When SrInSn [No. 187] is calculated with r2SCAN, the reflectance (450 nm) is 41 %, the reflectance (550 nm) is 48 %, the reflectance (633 nm) is 41 % and the reflectance (650 nm) is 39 %.
We ran HSE06 on MgMnTe4 [P21/c] and found that its calculated band gap is 1.1 eV.
We ran r2SCAN on Cs2NiPu3O12 [No. 166] and found that its effective density of valence states at 300 K is 4.5e+19 per cm³, its distance to the next valence band of its spin is 0.53 eV and its distance to the valence top of the other spin is 0.39 eV.
We ran r2SCAN+rVV10 shifted to the HSE06 gap on KAg2SbS4 [No. 121] and found that its refractive index at long wavelengths is 2.44, its electronic permittivity is 5.95, its refractive index at 589 nm is 2.71, its birefringence at long wavelengths is 0.222, its birefringence at 589 nm is 0.300 and its onset of direct absorption at 1 per μm is 2.48 eV.
When YFeCo3B [No. 191] is calculated with r2SCAN, the resistivity times mean free path along worst axis is 20.8 ×10⁻¹⁶ Ω m².
We ran r2SCAN+rVV10 on Ba2Ca2Sb2F [I4/mmm] and found that its electrons per atom (filled shells, Ba 5p) is 6.0, its band centre from the Fermi level (filled shells, Ba 5p) is -14.51 eV, its electrons per atom (filled shells, Sb 5s) is 1.8, its band centre from the Fermi level (filled shells, Sb 5s) is -9.45 eV, its electrons per atom (filled shells, Sb 5p) is 4.9 and its band centre from the Fermi level (filled shells, Sb 5p) is -2.61 eV.
We ran r2SCAN on triple perovskite NaBa3Os2O9 (remark: metallic, and in good metals electrons carry most of the heat) and found that its bulk over shear modulus is 2.46, its longitudinal sound speed is 4.39 km/s, its transverse sound speed is 2.25 km/s, its mean sound speed is 2.52 km/s, its Debye temperature is 309 K and its minimum lattice thermal conductivity is 0.84 W/(m K).
When Sc5Co4Ag [No. 123] is calculated with r2SCAN, the volume is 16 Å³/atom.